Computed values

- CdMg2O4Zn (Pm), neutral Mg on the Cd site (site 2 of 2), 32-atom supercell, elemental reference states: HSE06 (remark: doubtful: it includes the strain energy of another functional's geometry) formation energy -3.55 eV
- Nb4TaW5 (P4/mmm), neutral Nb on the W site (site 2 of 3), 40-atom supercell, elemental reference states: BEEF-vdW (remark: doubtful: it includes the strain energy of another functional's geometry) formation energy 0.21 eV
- Ge4STe3 (Cm), neutral vacancy on the Te sublattice (site 1 of 4), 32-atom supercell, elemental reference states: PBEsol formation energy 2.05 eV
- CdMgTe10Zn8 (P1), neutral vacancy on the Zn sublattice (site 2 of 8), 40-atom supercell, elemental reference states: MACE-MPA-0+D3(BJ) (machine-learned potential) formation energy 1.77 eV
- Co8Ni (I4/mmm), neutral Ni-on-Co antisite (next to 11 Co and 1 Ni), 27-atom cell, Co-rich: r2SCAN formation energy 0.30 eV
- AsBiCd2Cs2 (P4mm), neutral Cs self-interstitial, 24-atom supercell, elemental reference states: r2SCAN formation energy 1.86 eV
- Fe4GaTi3 (P4/mmm), neutral vacancy on the Fe sublattice (8-fold site), 32-atom supercell, elemental reference states: PBEsol (remark: doubtful: a label or description may not fit the structure that was computed) formation energy 1.05 eV
- Hf4FeIr3 (I4/mmm), neutral Fe-on-Hf antisite, 32-atom cell, from the pure elements: PBEsol formation energy 1.91 eV
- Au4In3SnSb4 (Cm), neutral In-on-Sb antisite (site 2 of 4), 36-atom cell, from the pure elements: PET-MAD-S 1.6 (machine-learned potential) formation energy -0.71 eV
- MoTe8TiW2 (P-6m2), neutral vacancy on the W sublattice, 36-atom supercell, elemental reference states: r2SCAN+rVV10 formation energy 3.19 eV
- CrSi2 (Fddd), neutral Cr on the Si site, Si-rich limit, 36-atom supercell: LDA (remark: doubtful: it includes the strain energy of another functional's geometry) formation energy 2.96 eV
- As7In8Sb (I-42m), neutral Sb on the As site (site 2 of 3), 32-atom supercell, elemental reference states: PBEsol formation energy 0.37 eV
- AgCoRu6 (P4/mmm), neutral Ag on the Co site, 32-atom supercell, elemental reference states: PBEsol formation energy 2.13 eV
- CdSeTeZn (P1), neutral vacancy on the Zn sublattice (site 1 of 4), 32-atom supercell, elemental reference states: HSE06 (remark: doubtful: it includes the strain energy of another functional's geometry) formation energy 3.23 eV
- Al2Mo3Ti3 (R32), neutral C in an interstitial position, 32-atom supercell, elemental reference states: LDA (remark: doubtful: it includes the strain energy of another functional's geometry) formation energy 0.53 eV
- NbTiZn4 (F-43m), neutral B in an interstitial position, 24-atom supercell, elemental reference states: PBEsol formation energy 1.26 eV
- Pt2Se8SnTi (C2/m), neutral Pt on the Se site (site 3 of 4), 24-atom supercell, elemental reference states: rVV10 (remark: doubtful: it relaxed to a cell whose proportions differ from the given one's by over 8%) formation energy 1.01 eV
- AuCMn2 (P6_3/mmc), neutral vacancy on the C sublattice, 32-atom supercell, elemental reference states: HSE06 (remark: doubtful: it includes the strain energy of another functional's geometry) formation energy -0.80 eV
- O9Pb3TiZr2 (P3m1), neutral Ti on the Pb site (site 2 of 3), 30-atom supercell, elemental reference states: SevenNet-0 (machine-learned potential) formation energy -0.89 eV
- PSc6Se2Te3 (C2/m), neutral vacancy on the Te sublattice (site 1 of 2), 36-atom supercell, elemental reference states: PBEsol formation energy 3.34 eV
- Co2NiTe4 (I4_1/amd), neutral Ni on the Co site, 28-atom supercell, elemental reference states: AM05 (remark: doubtful: it includes the strain energy of another functional's geometry) formation energy -0.01 eV
- Mg4Pt2Y (P4_2/mnm), neutral vacancy on the Pt sublattice, 28-atom supercell, elemental reference states: r2SCAN formation energy 2.87 eV
- Al3In2N8Sc3 (P2/m), neutral vacancy on the In sublattice (site 2 of 2), 32-atom supercell, elemental reference states: r2SCAN+rVV10 formation energy 5.19 eV
- SbSc5Sn2 (I4/mcm), neutral Sb on the Sc site (14-fold site), 32-atom supercell, elemental reference states: r2SCAN+SOC (remark: doubtful: it includes the strain energy of another functional's geometry) formation energy 1.89 eV